Computed values

Calculations on F6RhSr [R-3] with WC yield a net magnetic moment of 0.12 μB per atom.
With TASK, we obtain for HgMnSSe [Cm] (remark: not the ground state) a net magnetic moment of 1.25 μB per atom.